Calculated properties

r2SCAN+rVV10 run on zinc-blende-type Al0.67Sc0.33N alloyed with Zn and Hf at cation fractions of 2.08% and 2.08%, respectively, relaxed lattice parameters and positions (zero stress), one Al30Sc16HfZnN48 SQS, no configurational averaging (remark: not checked against measurements) finished: lattice parameter a = 4.547 Å
PBE0-D3(BJ) on r2SCAN+rVV10 geometries run on amorphous ZnSnO3, reaction Sn-O + HF → Sn-F + H-O of one molecule with one Sn-O bond, at one 2.05 Å bond picked for a low transition state, with the attacked Sn bonded to 6 O, and the leaving O to 3 Sn at angles of 109° and 144° to the bond (remark: the same calculation in r2SCAN+rVV10 missed its lab check on reaction energies; a learned potential made the glass; other bonds change too; the search is unsure in glasses with a metal; the attacked bond doesn't fully break; the energy may include a settling of the glass) finished: ΔE_rxn (vs. free molecule + empty glass, negative = favourable) = 0.11 eV
HSE06 run on nitrogen vacancy near the Al2O3/Al0.25Ga0.75N(0001) interface, 3.5 Å into the Al0.25Ga0.75N from interface 2 (N-face (000-1) Al0.25Ga0.75N against Al2O3), site bonded to 4 Ga (remark: one site in one model; not converged with the cell's size; this method missed its lab check) finished: thermodynamic charge transition level ε(+3/+1) referenced to the Al0.25Ga0.75N valence band maximum = 1.07 eV, trap level (+3/+1) below EC of Al0.25Ga0.75N = 2.65 eV, ε(+3/+1) − E_VBM, a-Al2O3 = 2.10 eV, (+3/+1) charge transition level below the CBM of amorphous Al2O3 = 3.33 eV
harmonic transition-state theory on optB88-vdW//rev-vdW-DF2 run on reaction HF* → F* + H* on Si-terminated IrSi(011) (axes b < a < c) precovered with 10.2 F per nm², surface cell area 1.57 nm² (remark: the same calculation in rev-vdW-DF2 missed its lab check on clean surfaces' barriers; the layer has a lower arrangement that the search missed; the surface itself rearranges; counts from the reactant's rearranged layer; the search may have missed a lower arrangement of the layer; may include a further rebuilding of the surface) finished: log10(sr) at 300 °C, with sr the reactive sticking coefficient without blocking by the layer = -6.7
r2SCAN+rVV10 run on Si0.5Ge0.5(100), with OH on each dimer's Si and H on its Ge, on alternate sides of the row, band of the bend of OH bonded to Si (mixed with the Si-O stretch of OH bonded to Si; motion of the slab's own bonds; 2 modes per cell) at the reacting site after the step O-H* + SiMe3(NMe2) → O-SiMe3* + HNMe2, 1.2 nm² cell (remark: one random arrangement of the alloy; the product may have lower forms) finished: minimum harmonic wavenumber among the band's modes = 901 1/cm, position of the band's highest-lying mode in the harmonic approximation = 905 1/cm
r²SCAN run on PtAl (space group P2_13), free-standing 0.73 nm thick (100) film, thickness: 6 atomic layers, both terminations: Al/Pt, cut 0.92 Å above the next Al/Pt layer, top-face adsorbate: O (ordered, 4.2 atoms/nm²), T: 300 K, current: in-plane <100> axis of higher conductance (remark: not checked against measurements) finished: ballistic electrical conductance per unit transverse length = 3.21 G₀/nm, ballistic conductance per unit cross-sectional area = 0.340 ×10¹⁵ S/m², ballistic conductance per area normalized to the bulk value = 1.68, conductivity normalised by its bulk value at the same constant τ = 1.08, ballistic conductance relative to the clean film along the same crystal direction = 0.718
r2SCAN+rVV10 run on hydroxylated (0001) slab of hexagonal La2O3 bearing 10.0 OH per square nanometer of surface, reaction O-H* + La(iPrCp)3 → O-La(iPrCp)2* + iPrCpH (first ligand exchange), 1.20 nm² surface cell (remark: crowded by its periodic images) finished: zero-point vibrational contribution to the activation energy out of the adsorbed precursor state = -0.09 eV, difference in zero-point energy between the transition state and the separated reactants = -0.12 eV
PBEsol run on (Li, F)-codoped rock-salt MgO (2 Li replacing Mg, 2 F replacing O, 16 formula units), lowest arrangement found, stress-free, space group Fmmm, pseudocubic axes a ≤ b ≤ c (remark: not checked against measurements) finished: lattice parameter a = 4.204 Å, cell length b = 4.208 Å, lattice parameter c = 4.208 Å, V_cell/Z = 18.61 Å3
r2SCAN with HSE06 band edges run on HfSiO4 (space group I4_1/amd), cobalt interstitial defect (remark: a lower state may be missing; less sure for a partly filled d or f shell; the host's gap may be too narrow) finished: (-3/-1) defect level above the top of the valence band = 6.36 eV, (-3/-1) defect level below the bottom of the conduction band = 0.88 eV
rev-vdW-DF2//r2SCAN+rVV10 run on hydroxylated anatase TiO2(001) with 4.7 terminal OH/nm², reaction OH* + HCOOH → O2CH* + H2O (surface group's replacement), 1.28 nm² surface cell (remark: not checked against measurements; a higher saddle may lie on the way; the saddle covers only a later part of the step; the saddle covers only part of the step) finished: barrier for the back reaction of the adsorbed products = 0.00 eV
r²SCAN run on amorphous In-Ga oxide (In:Ga = 3:1), In atom (bonded to 6 O; 3.69 Å from the defect) at interstitial H (charge -1; as H on metal; nearest metals In at 1.8 Å, In at 1.9 Å, In at 2.9 Å, In at 3.2 Å and In at 3.3 Å) (remark: not checked against measurements; a learned potential made the glass; usually not the lowest form at this charge; without the cell's charged background, about 0.2 eV higher per unit of positive charge; with the core hole its sign may differ) finished: initial-state In 1s core-level binding energy shift relative to the In average in the defect-free film = -0.85 eV, initial-state contribution to the In 1s binding energy shift, referenced to the same atom with no defect present = -0.06 eV
r2SCAN on r2SCAN+rVV10 geometries run on fluorinated monoclinic HfO2(001) surface with 7.6 bridging F atoms per nm², intact adsorbed iPrOH, areal coverage of 0.95 per square nanometer (remark: one of several forms of this termination; the surface is metastable, as it has a lower form) finished: change in the vacuum energy level from the adsorbate-free to the adsorbate-covered surface = -0.82 eV
harmonic transition-state theory on RPBE//rev-vdW-DF2 run on Br transfer to the surface (NbBr5* → NbBr4* + Br*) on the Si-terminated NbSi2(10-12) slab with a preadsorbed Nb layer of 16.9 atoms nm⁻², surface cell area 1.53 nm² (remark: the surface itself rearranges; a bond is so stretched that an adsorbate may be little more than its pieces; the layer rearranges into a lower form than its reference; an adsorbed state may be short-lived; it may split as it lands; counts from the reactant's rearranged layer; the layer is metastable; only an estimate, as no saddle converged; may be too fast, as any rise to the separated fragments isn't counted) finished: log10(k1/s⁻¹), forward step, T = 200 °C = 10.6, log10(k1/s⁻¹), forward step, T = 300 °C = 10.9, log10(k1/s⁻¹), forward step, T = 400 °C = 11.1
rev-vdW-DF2 run on I(ads) on Ir(111) with an existing CH2CHCH2 coverage of 2.9 nm⁻², surface cell area 1.03 nm² finished: minimum bond length from adsorbed-species iodine to surface iridium = 2.77 Å
optB88-vdW run on WSe2 (space group P63/mmc), 2H polytype, in shear on (0001) along [2-1-10], other stresses relaxed finished: true (Cauchy) shear stress when sheared by 1.4% = 0.16 GPa, true (Cauchy) shear stress when sheared by 3.5% = 0.39 GPa, true (Cauchy) shear stress when sheared by 5.2% = 0.48 GPa, true (Cauchy) shear stress when sheared by 6.1% = 0.50 GPa, true (Cauchy) shear stress when sheared by 7% = 0.52 GPa, true (Cauchy) shear stress when sheared by 7.9% = 0.50 GPa
transition-state theory on rev-vdW-DF2//r2SCAN+rVV10 run on InP(001)-2×2:H, reaction Zn(CH3)2(g) + H* → ZnCH3* + CH4(g) (exchange with a surface group; the molecule's C atom bonds to the surface group's H atom, and the rest of the molecule stays on the surface) at a surface P atom, every dimer bearing a single H, lateral cell area of 1.39 nm² (remark: not checked against measurements) finished: log10(rate/s⁻¹) per free site from the gas at 1 Torr, 400 °C = -2.1, log10(rate/s⁻¹) per free site from the gas at 1 Torr, 550 °C = -1.3, log10(rate/s⁻¹) per free site from the gas at 1 Torr, 700 °C = -0.7, log10(k/s⁻¹) from the adsorbed state at 400 °C = 5.7, log10(k/s⁻¹) from the adsorbed state at 550 °C = 6.9, log10(k/s⁻¹) from the adsorbed state at 700 °C = 7.8
r2SCAN-D4//ωB97X-D3(BJ) run on the gas-phase ligand exchange Si(CH3)3(N(CH3)2) + GeH4 → SiH(CH3)2(N(CH3)2) + GeH3CH3 (remark: not checked against measurements) finished: 298 K reaction enthalpy = 21.0 kJ/mol
HSE06 run on 4H-SiC (space group P6_3mc), pair made of arsenic substituting for silicon and scandium substituting for silicon, hk configuration on Si sites, total magnetic moment 1 μ_B for q = +1 and 0 μ_B for q = 0 finished: offset ΔQ of the potential energy curve minima for charge states +1 and 0 = 1.08 amu^½ Å, maximum atomic displacement between charge states +1 and 0 = 0.13 Å
r²SCAN run on cubic AlP, silver substituting for aluminum (remark: this charge state isn't settled) finished: Q_Bader(Ag), q = 0 = 0.18 e
RPBE on rescaled rev-vdW-DF2 geometries run on one Sc atom filling a single Ni vacancy 4.3 Å beneath the Al-terminated (100) facet of NiAl (remark: the same calculation in rev-vdW-DF2 missed its lab check on pure metals; the clean slab may be magnetic) finished: substitution energy of Sc for Ni relative to solid Sc and ferromagnetic bulk Ni = 2.06 eV
RPBE//rev-vdW-DF2 run on reaction AlH(CH3)2* → Al(CH3)2* + H* on Al-terminated γ-TiAl(110) precovered with 3.7 CH3CH(CH3)O per nm², surface cell area 1.37 nm² (remark: the layer rearranges into a higher form than its reference, and a lower one may exist; the search may have missed a lower arrangement of the layer; the barrier may be far too high, as the top wasn't joined to the reactant; any barrier to entering the layer is left out; no saddle, as the path falls straight to the products; further bonds break past the saddle) finished: maximum energy along the proposed reaction path, relative to the gas-phase reactant = 0.61 eV
r2SCAN+rVV10 run on otherwise H-covered Si(110), band of the antisymmetric Ge-H stretch of GeH3 bonded to Ge (2 modes per cell) at the reacting site after the step GeH4(g) → GeH3* + H* (at two bonded surface atoms (bare Ge and bare Ge)), 1.3 nm² cell (remark: the product may have lower forms) finished: intensity-weighted band centre (harmonic) = 2150 1/cm, ν_anh (Morse estimate) = 2072 1/cm, ν̃_harm with H replaced by ²H = 1532 1/cm
PBEsol ΔSCF on r2SCAN+rVV10 geometries run on (101) surface of α-cristobalite SiO2 with a single-silanol density of 4.9 nm⁻², N atom (in C12H31GaN3; bonded to 2 C and Ga; accepting an H bond from O) of reacted Ga(NEt2)3 (turned into C12H31GaN3 (with H from the slab, on O)), areal coverage of 0.61 per square nanometer (remark: its lab check passed, but had no case like this; other products may be lower) finished: BE(N 1s) relative to E_vac of the surface prior to adsorption (single-line experimental calibration) = 403.83 eV
ωB97M-V/SMD//B3LYP-D4 run on aqueous-phase water attack that cleaves the Si-O bond of a low-k carbon-doped oxide model (the Si(CH3)(OH)2-OSiH3 cluster), 1 further explicit water, in pure water, an alternative to the lowest path found, associative path (remark: this method missed its lab check) finished: Δ‡G at 25 °C (greatest increase from the reactants or any preceding local minimum) = 129.3 kJ/mol
PBE0-D3(BJ)/SMD//B3LYP-D4 run on HCl-assisted H2O2 oxidation of the Si-Si bond of the Si model cluster SiH(SiH3)F-SiH3 in aqueous solution, microsolvated with 3 more H2O, 1 mol/L etchant, pre-formed etchant complex, alternative route, oxidation in a single step (remark: this method missed its lab check) finished: Δ‡G at 25 °C (greatest increase from the reactants or any preceding local minimum) = 92.0 kJ/mol
HSE06 run on vacant O site near the boundary between non-crystalline Al2O3 and non-crystalline SiO2, 6.1 Å into the amorphous SiO2 from interface 1, total charge 0, reaction: among the atoms of Si-Si + HF, a step that breaks F-H and forms Si-H and Si-F (remark: one path at one site in one model; may include a change elsewhere in the stack; the reactants have a lower arrangement; not checked against measurements) finished: energy difference between final and initial states, E_f − Ei = -4.19 eV
LAK on r2SCAN geometries run on a-GaZnO (Ga:Zn = 5:1), Ga atom (bonded to 4 O; 3.76 Å from the defect) at interstitial H (charge -1; as H on metal; nearest metals Ga at 1.6 Å, Zn at 2.0 Å, Ga at 3.1 Å, Zn at 3.1 Å and Zn at 3.2 Å) (remark: such values missed their lab check; a learned potential made the glass; usually not the lowest form at this charge; includes a lasting rearrangement of the glass) finished: ⁷¹Ga C_Q = -29.7 MHz
RPBE on rescaled r2SCAN geometries run on Ta (space group Im-3m), nitrogen interstitial defect, p(N2) = 1 bar, compound formation neglected (remark: the same calculation in r2SCAN missed its lab check on heats of solution; beyond the dilute limit, so only a formal value) finished: log10 of the equilibrium concentration of dissolved N in atoms per host atom at 100 °C = 25.3, log10 of the equilibrium concentration of dissolved N in atoms per host atom at 400 °C = 12.2, log10 of the equilibrium concentration of dissolved N in atoms per host atom at 800 °C = 6.2
r2SCAN+rVV10 run on wurtzite ZnS doped with 4.17% Ca on the cation sites, no applied stress, one SQS realization with cell contents Zn46Ca2S48, uniformly poled (one domain) (remark: not checked against measurements) finished: elastic stiffness C11 = 121 GPa, elastic stiffness C12 = 61 GPa, elastic stiffness C13 = 51 GPa, elastic stiffness C33 = 136 GPa, elastic stiffness C44 = 26 GPa
RPBE on r2SCAN geometries run on Mo3Al (space group Pm-3n), silver substituting for molybdenum, element-rich limits at μi = μi(pure element) or where a vacancy formation energy reaches zero, other compounds neglected (remark: not checked against measurements) finished: Ag impurity formation energy in the Mo-rich limit, referenced to bulk Ag = 2.39 eV, Ag impurity formation energy in the Al-rich limit, referenced to bulk Ag = 2.08 eV
ωB97M-V//r2SCAN+rVV10 run on MgF2 (110), reaction Mg* + 2 F* + NMe3(g) → Mg vacancy + MgF2(NMe3)(g) at a top Mg atom (originally bonded to 5 F), 1.58 nm² surface cell (remark: not checked against measurements) finished: overall ΔE per removed atom = 4.62 eV
r2SCAN ΔSCF run on amorphous indium gallium zinc oxide with an atomic ratio of In:Ga:Zn = 1:2:1, O atom (neighbours Zn at 1.96 Å (which has 4 O), Ga at 1.97 Å (5 O), Ga at 1.97 Å (5 O); 2.56 Å from the defect) at an O vacancy holding one H (charge +1; as H on metal; the missing O was bonded to 1 In and 2 Zn; nearest metals Zn at 1.9 Å, In at 1.9 Å, Zn at 1.9 Å, Ga at 3.5 Å and Ga at 3.7 Å) (remark: not checked against measurements; a learned potential made the glass; includes a lasting rearrangement of the glass; without the cell's charged background, about 0.2 eV higher per unit of positive charge) finished: O 1s XPS binding energy shift vs. the mean over O atoms in the defect-free film = -0.03 eV